Computed values

Compound & Space group & Case & Method & Remark & Result \\
\hline
amorphous InGaZnO4 of low density (5.24 g/cm³) & - & O atom (bonded to 2 Ga and 2 Zn; 2.83 Å from the defect) at an O vacancy holding two H (charge 0; as two H on metals; the missing O was bonded to 2 Ga and 1 Zn; nearest metals Zn at 1.7 Å, Ga at 2.0 Å, Ga at 2.7 Å, Zn at 2.8 Å and Zn at 3.5 Å) & LAK on r2SCAN geometries & such values missed their lab check; a learned potential made the glass; includes a lasting rearrangement of the glass & ¹⁷O C_Q 2.32 MHz \\
gaseous Ta(NH2)2 & - & name: diamidotantalum & B2GP-PLYP-D3(BJ)//ωB97X-D3(BJ) & not checked against measurements & IE_v 6.54 eV \\
SiH2Cl2 on Si-terminated NbSi2(10-12) with 5.2 I atoms per nm² preadsorbed & - & 1.53 nm² surface supercell & optB88-vdW//rev-vdW-DF2 & the same calculation in rev-vdW-DF2 missed its lab check on clean surfaces; the surface itself rearranges & adsorption energy (negative values indicate binding) -0.63 eV \\
F_O in amorphous In-Zn oxide (In:Zn = 1:5) & - & parent site O, CN = 3: Zn 1.98 Å, In 2.09 Å, In 2.10 Å, Fermi level: CBM, references: ½F2, ½O2 & DD-PBE0 & a learned potential made the glass; not checked against measurements; one site in one model & E^f (q = +1) -1.33 eV \\
monoclinic HfO2 & P21/c & interstitial C, in the growth that favours it most, with chemical potentials relative to the elements of 0 eV for C & r2SCAN with HSE06 band edges & a lower state may be missing; an unsure finite-size correction; not checked against measurements & formation energy at the VBM for charge state +4 -4.91 eV \\
the gas-phase ion-pair formation e⁻ + MoBr(CO)2 → Mo(CO)2⁺ + Br⁻ + e⁻ & - & - & CCSD(T)//ωB97X-D3(BJ) & not checked against measurements; a ground state's spin is unsure & 0 K thermochemical limit for the reaction 7.27 eV \\
cassiterite (tin dioxide) & - & In(Sn) defect, defects of charge -1 at 1×10²⁰ cm⁻³, no scattering by free electrons or holes, mean over crystal directions & r2SCAN + T-matrix and Boltzmann transport & this method missed its lab check on dopants that give free carriers; the defect's scattering is probably a little low & reduction in lattice thermal conductivity at 300 K 6.5 %; thermal resistivity increment ΔW (300 K) 1.5 m K/kW \\
a-TiO2 slab with 4.1 surface OH per nm² & - & reaction C2H3O2* + H2O → AcOH + OH* at a full inhibitor layer of acetic acid (bound by AcOH + OH* → C2H3O2* + H2O; 4.1 per nm²), 1.46 nm² periodic slab, gas held at 10 Pa & transition-state theory on r2SCAN+rVV10 & this method missed its lab check on layers' densities and losses; includes a rearrangement of the surface; one patch of a glass that a learned potential made; the loss may only thin the layer & log10 of the net rate per site in s⁻¹ at 150 °C, ignoring competing reactions -0.3; log10 of the net rate per site in s⁻¹ at 250 °C, ignoring competing reactions 0.9; log10 of the net rate per site in s⁻¹ at 350 °C, ignoring competing reactions 1.8; log10 of the net rate per site in s⁻¹ at 450 °C, ignoring competing reactions 2.4 \\
P-for-Sc substitution at the CSL interface of Al3Sc(111) and Ti-terminated TiN(111) & - & 1 solute per 0.87 nm², 1:4 surface unit cell match, twist angle 0°, TiN strain -3.4% and -3.4% & r2SCAN & not checked against measurements; an idealized interface, with no sites tried inside the TiN; the conductor would break within itself first & FS segregation energy on the TiN side of the fracture with respect to substitutional solute in bulk Al3Sc (negative favors segregation) -2.39 eV \\
AlBr* + H* → Al* + HBr* on the Mo(111) surface & - & - & rev-vdW-DF2 & this method puts whole depositions too far uphill & ΔE of reaction with adsorbates at infinite separation 1.99 eV \\
β-gallium oxide & - & N(O)-N(O) associate, charge -1, spin 1/2, on the O site with 3 Ga at a mean 1.87 Å and the O site with 3 Ga at a mean 1.87 Å, about C2h symmetry, nucleus: Ga with 1 N at 1.85 Å and 3 O at 1.85 to 1.88 Å, 1.85 Å from the atom with the most spin, mean of 4 alike & HSE06 & this charge is never the stable one; the isotropic part lacks core polarization & ⁶⁹Ga A-tensor eigenvalue of least magnitude -79.5 MHz; middle principal value of A(⁶⁹Ga) by magnitude -85.9 MHz; largest-magnitude principal value of the ⁶⁹Ga hyperfine tensor -87.1 MHz \\
otherwise hydrogen-saturated 2×1 silicon (001) surface & - & band of the Si-H stretch of SiH bonded to three Si (one mode per cell) at the reacting site after the step Si2H6(g) → Si2H5* + H* (at the two atoms of one dimer (bare Si and bare Si)), 2.4 nm² supercell & rev-vdW-DF2 & the product may have lower forms & harmonic normal-mode frequency 2077 cm⁻¹ \\
SiO2(101) (α-cristobalite, 4.9 single silanols/nm²) & - & band of the O-H stretch of weakly hydrogen-bonded OH bonded to Hf and Si (one mode per cell) at the reacting site after the step O-HfCl3* + H2S → O-HfCl2(SH)* + HCl (earlier: HfCl4 binds at O-H and loses Cl as HCl), 1.6 nm² supercell & PBEsol & not checked against measurements; the product may have lower forms & out-of-plane IR intensity per cell 1.6 km/mol \\
SiOCN glass (H atomic fraction 11%, model stoichiometry Si40O40N18C10H14) & - & one Ne atom, at the limiting constriction of one cell, ringed by 8 Si, 1 C, 2 N and 5 O atoms, centre 2.13 Å from the nearest atom of the unperturbed matrix, nearest contact Ne–H at 2.23 Å & r2SCAN+rVV10 & not checked against measurements; the glass is a bond-switching model & activation energy of permeability (peak of the lowest-barrier path across the glass, gas-phase reference) 0.01 eV; energy barrier for diffusion along the easiest path through the glass (highest point minus lowest-energy site) 0.16 eV; ZPE correction to the activation energy of permeation 0.02 eV \\
clean AlAs(110) & - & band of the antisymmetric deformation of CH3 bonded to C (6 modes per cell) at the reacting site after the step AsH2C(CH3)3(g) → AsHC(CH3)3* + H* (at two bonded surface atoms (bare Al and bare As)), 1.4 nm² cell & r2SCAN+rVV10 & not checked against measurements; the product may have lower forms & out-of-plane IR intensity per cell 5.0 km/mol \\
organosilicate glass (SiCOH) with 25% of the bridging O atoms replaced by CH2 (Si32C16O48H32 supercell) & - & one Cl2 molecule, energetically preferred site in one glass model, centered 2.84 Å from the nearest atom of the unperturbed network, closest approach Cl–O at 2.66 Å & PBE0-D3(BJ) on r2SCAN+rVV10 geometries & not checked against measurements; the glass is a bond-switching model; for the intact gas, which may also react with the glass & incorporation energy relative to the isolated gas species (negative if bound) -0.49 eV \\
rock salt-type AlN:Mg,Si (16.7% Mg, 16.7% Si, relative to all cations) & - & zero pressure, one Al32Mg8Si8N48 SQS & PBEsol & not checked against measurements & cell length a 4.058 angstrom \\
gas-phase reaction Si(iPr)(NMe2)3 → SiH(NMe2)3 + propene & - & - & r2SCAN-D4//PBE0-D3(BJ) & not checked against measurements & one-step enthalpic barrier at 298 K 334.5 kJ/mol \\
FSG (SiOF) with 7 at.% F (modeled as Si36F8O68) & - & reaction Si-O + HF → Si-F + H-O of one molecule with one Si-O bond, typical-bond average, N = 3 & r2SCAN+rVV10 & this method missed its lab check on reaction energies; the glass is a bond-switching model & energy of reaction from the separated gas molecule and glass, negative when energetically favored -0.12 eV \\
3C-silicon carbide & F-43m, cubic & K(i) defect & r2SCAN & - & r_min(K–C), charge state q = +1 2.00 angstrom; r_min(K–C), charge state q = 0 2.00 angstrom \\
gallium arsenide (GaAs) & F-43m, cubic & C_Ga at the (110) APB, with an in-plane translation away from the ideal structure, q = +1 & r2SCAN (VASP) & - & QTAIM charge of C in the site adjacent to the fault plane -0.9 e; closest carbon–arsenic contact at the position nearest the plane of the fault 2.099 angstrom; off-site shift Δr(C) at the site closest to the fault 0.06 angstrom; net atomic charge of C from Bader analysis, far from the fault -0.8 e; smallest carbon–arsenic separation well away from the fault 2.106 angstrom; distance of the C atom from its ideal site in the bulk-like region far from the fault 0.02 angstrom \\
bimolecular gas-phase addition step NH3 + MoOF4 → Mo(NH2)(OH)F4 & - & - & PW6B95-D3(BJ)//ωB97X-D3(BJ) & not checked against measurements & ΔH of reaction at 298 K 55.0 kJ/mol \\
gallium nitride (GaN) & P6_3mc, hexagonal & WZ, uniaxial strain ⊥ (11-20), laterally clamped & RPBE & - & true stress σ at a tensile strain of 1.2% 3.61 GPa; true stress σ at a tensile strain of 3% 8.57 GPa; true stress σ at a tensile strain of 6% 15.7 GPa; true stress σ at a tensile strain of 9% 21.6 GPa; true stress σ at a tensile strain of 12% 26.1 GPa; true stress σ at a tensile strain of 15% 29.3 GPa \\
Cu (111), bare & - & (cyclopentadienyl)tris(dimethylamido)hafnium adsorbed on a full inhibitor layer of methanesulfonic acid (bound by MeSO3H → CH3SO3* + ½ H2; 5.4 per nm²), less one molecule per cell,, 1.48 nm² surface unit cell & transition-state theory on rev-vdW-DF2//r2SCAN+rVV10 & not checked against measurements; the reference layer relaxed to a lower form; with estimated vibrations & lg(k_des/s⁻¹), molecular desorption, T = 150 °C 11.8 \\
zinc-blende Si0.5Ge0.5 & - & P(Ge)-v(Si) associate, an ordered alloy, charge -2, spin 1/2, about Cs symmetry, nucleus: Ge with 3 Si at 2.42 to 2.47 Å, with the most spin, mean of 2 alike & r2SCAN on HSE06 geometries & the isotropic part lacks core polarization & isotropic ⁷³Ge hyperfine constant -199 MHz; ⁷³Ge anisotropic hf coupling A_aniso (A∥ = A_iso + 2A_aniso) -7.85 MHz \\
SiO2/Si(110) interface & - & Si dangling bond (backed by three Si, a centre of the Pb family) with added F near the interface, 0.8 Å on the silicon side of interface no. 2 & r2SCAN & one site in one model; shallow levels aren't counted; a lower structure may be missing & most stable charge state over the full Si bandgap 0.00 e \\
polar Pca2₁ phase of HfO2 with 6.25 cat.% La and 3.12 cat.% Mo & - & fully relaxed, one Hf29La2MoO64 special quasirandom structure (SQS), single-domain, x_1 along the long axis and x_3 along P, with P referenced to fluorite & PBEsol & not checked against measurements & piezoelectric charge coefficient (d33) -2.4 pm/V; piezoelectric charge coefficient (d31) -5.0 pm/V; piezoelectric charge coefficient (d32) -1.7 pm/V; piezoelectric charge coefficient (d15) -3.3 pm/V; piezoelectric charge coefficient (d24) 8.2 pm/V; piezoelectric strain coefficient d33,f of a laterally clamped film, along c -4.47 pm/V \\
bare RuAl(110) & - & surface Ru atom (bonded to 6 Al and 4 Ru, and to Al of the adsorbate; level with the adsorbate-free surface's top heavy atom) beside reacted AlMe2(OiPr) (split into C4H10AlO (on Al and Ru) and CH3 (on Ru)), coverage 1.00 per nm² & PBEsol ΔSCF on r2SCAN+rVV10 geometries & its lab check passed, but had no case like this; its calibration, in a metal, may not carry over; other products may be lower & Ru 3d5/2 binding energy (referenced to the Fermi level, calibrated to one measured line) 278.56 eV \\
gas-phase ion-pair dissociation e⁻ + WH2F → WH2⁺ (rearranged) + F⁻ + e⁻ & - & - & r2SCAN-D4//ωB97X-D3(BJ) & not checked against measurements & 0 K thermochemical limit for the reaction 10.99 eV \\
S in place of O at the 180° domain wall on (21-30) in wurtzite ZnO & - & an IDB* with a kink every 2½ cells, whose step moves those kinks, charge 0, one defect per 89 Å² of wall & LDA on r2SCAN+rVV10 geometries & not checked against measurements & defect–wall interaction energy, with attraction counted as positive 0.015 eV; absolute domain-to-domain energy difference of the defect 0.000 eV \\
overall reaction Co(CO)4(g) + 2 SiH3N(CH3)2(g) = CoSi2(s) + 2 CH3NCH2(g) + 4 CO(g) + 4 H2(g) & - & - & ωB97M(2) with measured sublimation enthalpies and rev-vdW-DF2's formation energy of the solid & the same calculation in ωB97M-V missed its lab check & enthalpy of reaction at 298 K 4.01 eV \\
O2 adsorbate on the Al/Ir-terminated IrAl(110) facet & - & - & r2SCAN+rVV10//rev-vdW-DF2 & the same calculation in rev-vdW-DF2 missed its lab check on binding energies; some starts fell apart, so it may be short-lived & adsorption Gibbs free energy ΔG_ads(T, p) at T = 200 °C and p = 10 Pa, harmonic approximation 0.01 eV; adsorption Gibbs free energy ΔG_ads(T, p) at T = 300 °C and p = 10 Pa, harmonic approximation 0.25 eV; adsorption Gibbs free energy ΔG_ads(T, p) at T = 400 °C and p = 10 Pa, harmonic approximation 0.50 eV \\